First-principles data

SCAN gives Ni4BC (I422) a DOS within ~0.4 eV of EF of 0.554 states/eV per atom.

r2SCAN meta-GGA gives a neutral Zn-on-Pt antisite in SrPtCuZn (R3m) (32-atom cell) a DOS within ~0.4 eV of EF of 0.364 states/eV per atom.

r2SCAN meta-GGA predicts that TaV5Nb (P-1) has a DOS within ~0.4 eV of EF of 1.462 states/eV per atom and a mixing enthalpy with respect to R-3 Ta6Nb and R-3 V6Nb of 25.44 meV/atom.

r2SCAN meta-GGA predicts that neutral Y on the Te site (YTe) (site 1 of 2) in Ir1 Te3 Y4 (Cmmm) (32 atoms per supercell) has a DOS within ~0.4 eV of EF of 0.639 states/eV per atom.

r2SCAN+D3(BJ)+SOC gives substitutional Hf on the Zr site (HfZr) in N8 Y5 Zr3 (R-3m) (1/6 substitution) a DOS within ~0.4 eV of EF of 0.204 states/eV per atom.

optB88-vdW predicts that ScHf3Al8 (P3m1) has a DOS within ~0.4 eV of EF of 0.419 states/eV per atom.

r2SCAN meta-GGA gives a neutral In-on-Ag antisite in Sc4Ag2InAl (R-3m) (32-atom cell) a DOS within ~0.4 eV of EF of 0.716 states/eV per atom.

r2SCAN meta-GGA predicts that Ba6 Ga2 O1 (P21/c) has a DOS within ~0.4 eV of EF of 0.876 states/eV per atom.

rev-vdW-DF2 gives TaSnS4 (P21/m) a DOS within ~0.4 eV of EF of 0.266 states/eV per atom.

HSE06 hybrid DFT gives In1 Ni1 O3 (Pnma) a DOS within ~0.4 eV of EF of 0.096 states/eV per atom, a spin polarisation in the vicinity of the Fermi level of 100 % and a maximum local spin moment of 1.163 Bohr magnetons.

HSE06 hybrid DFT predicts that N1 O5 V2 W1 (Cmm2) (dopants close together) has a DOS within ~0.4 eV of EF of 0.025 states/eV per atom, a spin polarisation in the vicinity of the Fermi level of 99.45 %, a net spin magnetisation per cell of 6 Bohr magnetons and a maximum local spin moment of 1.510 Bohr magnetons.

GAM predicts that CuIn4AlO8 (F-43m) has a DOS within ~0.4 eV of EF of 0.439 states/eV per atom, a spin polarisation in the vicinity of the Fermi level of -25.12 % and a maximum local spin moment of 0.158 Bohr magnetons.

HSE06 hybrid DFT gives substitutional N on the O site (NO) (next to 1 Cu) in Ba2 Cu1 O3 (Immm) (with 16.7% nitrogen) a DOS within ~0.4 eV of EF of 0.187 states/eV per atom.

DFT (PBEsol) predicts that substitutional Ga on the In site (GaIn) in Fe2 Hf3 In3 (P31m) (1/9 substitution) has a DOS within ~0.4 eV of EF of 0.779 states/eV per atom.

DFT-LDA predicts that substitutional N on the C site (NC) (next to 6 Ti) in As2 C2 Ta1 Ti3 (P3m1) (1/8 substitution) has a DOS within ~0.4 eV of EF of 0.451 states/eV per atom.

r2SCAN+SOC predicts that Al3 Au4 Ca2 In1 (P-4m2) has a DOS within ~0.4 eV of EF of 0.390 states/eV per atom.

AM05 predicts that Mn1 Rh5 Se8 (I-4m2) has a DOS within ~0.4 eV of EF of 0.533 states/eV per atom, a spin polarisation in the vicinity of the Fermi level of 4.04 % and a maximum local spin moment of 3.579 Bohr magnetons.

vdW-DF2 gives a neutral Sb vacancy (8-fold site) in La3ZrSb5 (P63/mcm) (36-atom cell) a DOS within ~0.4 eV of EF of 0.385 states/eV per atom.

DFT (PBEsol) gives a neutral Sn vacancy (site 1 of 2) in GeSi3C3Sn (P3m1) (48-atom cell) (remark: doubtful: the cell isn't fully relaxed) a DOS within ~0.4 eV of EF of 0.178 states/eV per atom.

DFT (PBEsol) predicts that Nb13Rh3 (Amm2) has a DOS within ~0.4 eV of EF of 0.824 states/eV per atom.

DFT (PBEsol) gives Ag7 Co9 (P3m1) a DOS within ~0.4 eV of EF of 0.850 states/eV per atom, a spin polarisation in the vicinity of the Fermi level of -60.32 % and a maximum local spin moment of 1.807 Bohr magnetons.

HSE06 hybrid DFT predicts that neutral In on the Ni site (InNi) in In2 La2 Ni1 Pt3 (P3m1) (32 atoms per supercell) has a DOS within ~0.4 eV of EF of 0.440 states/eV per atom.

MS0 gives substitutional Hf on the Mo site (HfMo) in Mo1 Pd1 Ti2 (P4/mmm) (1/8 substitution) a DOS within ~0.4 eV of EF of 0.724 states/eV per atom.

r2SCAN+rVV10 predicts that a neutral Cu vacancy (VCu) (7-fold site) in As1 Cu1 Mg1 (P3m1) (54 atoms per supercell) (remark: doubtful: the average over energy may be far from the value at the Fermi level itself, and can even change the other way) has a DOS within ~0.4 eV of EF of 0.071 states/eV per atom.

r2SCAN meta-GGA gives Ba2 Ir3 Rh1 Sn4 (P-4m2) a DOS within ~0.4 eV of EF of 0.608 states/eV per atom.

r2SCAN+SOC gives a sheet of NbW2S5Te a DOS within ~0.4 eV of EF of 0.347 states/eV per atom.

rVV10 gives substitutional vanadium on the Zr site (next to 4 S and 2 Te) in Hf2 S7 Te1 Zr2 (Pm) (1/4 substitution) a DOS within ~0.4 eV of EF of 0.234 states/eV per atom, a spin polarisation in the vicinity of the Fermi level of 53.17 %, a net spin magnetisation per cell of 1.27 Bohr magnetons and a maximum local spin moment of 1.287 Bohr magnetons.

DFT (PBEsol) gives substitutional Ag on the Cu site (AgCu) in Cu1 Mg1 O2 (Cmme) (1/8 substitution) a DOS within ~0.4 eV of EF of 0.273 states/eV per atom.

optB86b-vdW predicts that Nb substituting for Ta (site 1 of 3) in Ta5Al3 (Cmmm) (1 in 20) has a DOS within ~0.4 eV of EF of 0.624 states/eV per atom.

rev-vdW-DF2 predicts that Si8 Ti3 V1 (C2) has a DOS within ~0.4 eV of EF of 0.385 states/eV per atom.

r2SCAN meta-GGA predicts that substitutional Au on the Ni site (AuNi) (next to 11 Ni and 1 Ta) in Ni8 Ta1 (I4/mmm) (1/24 substitution) has a DOS within ~0.4 eV of EF of 0.918 states/eV per atom, a spin polarisation in the vicinity of the Fermi level of -49.36 %, a net spin magnetisation per cell of 6.505 Bohr magnetons and a maximum local spin moment of 0.459 Bohr magnetons.

AM05 gives Zr2Al2Si2C5 (R-3m) a DOS within ~0.4 eV of EF of 0.134 states/eV per atom.